DFT results

According to DFT-r2SCAN, an Al1 Ge2 Ho2(121) slab (Immm, #71) has a WF of 3.6 eV. According to DFT-r2SCAN, a C1 N3 Ta4(10-18) slab (P6_3/mmc, #194) has a WF of 3.9 eV. According to DFT-r2SCAN, a Fe1 Sn4(100) slab (P4/mmm, #123) has a WF of 4.4 eV. According to DFT-r2SCAN, an Ag1 Au1 Pt4(001) slab (C2/m, #12) has a WF of 5.0 eV. According to r²SCAN+rVV10, a Ba6 Po2 Ru1(111) slab (Fm-3m, #225) has a WF of 2.3 eV. At the DFT-r2SCAN level, a Tl1 Zr1(111) slab (Cmcm, #63) shows a WF of 4.2 eV. At the DFT-r2SCAN level, a Hf1 Pd1 S6 Ti2(0001) slab (P312, #149) shows a WF of 4.9 eV. At the DFT-PBEsol level, an Al2 Ni1 Rh1(111) slab (Fm-3m, #225) (nonmagnetic calculation) shows a WF of 4.5 eV. According to DFT-r2SCAN, an As1 Pt1 Sb1(011) slab (Pnma, #62) has a WF of 5.0 eV. According to DFT-r2SCAN, a Ba1 Ni2 P4(110) slab (Immm, #71) (nonmagnetic calculation) has a WF of 2.6 eV. According to DFT-r2SCAN, a Cu2 Mg3(101) slab (P4_2/mnm, #136) has a WF of 3.8 eV. At the DFT-PBEsol level, a Hf1 N2 Tm1(10-14) slab (R-3m, #166) shows a WF of 2.0 eV.